Computed values

wurtsalt ZnZrN2 by HSE06 -> BTE-calculated a-axis lattice thermal conductivity κL at T = 300 K at the HSE06 level 9.47 W/m·K, κ_lat along the b axis at 300 K from the phonon Boltzmann equation in HSE06 9.47 W/m·K, component of the lattice thermal conductivity tensor along c at 300 K (DFT-HSE06, BTE) 8.87 W/m·K, phonon mean free path at 50% cumulative lattice thermal conductivity at 300 K (BTE, HSE06) 23.1 nm, HSE06-BTE average κ_lat at 300 K with no isotope scattering 9.49 W/m·K, τ_4ph⁻¹/τ_tot⁻¹ for heat-carrying phonons at T = 300 K (HSE06, Boltzmann equation) 9.0 %
tetragonal In2TeO6 (P4_2/mnm) by r2SCAN -> shear modulus μ 79 GPa, Young's modulus 208 GPa